With LDA, we obtain for Ag2CdSiS4 in Pmn21 a formation energy of -0.5 eV atom⁻¹.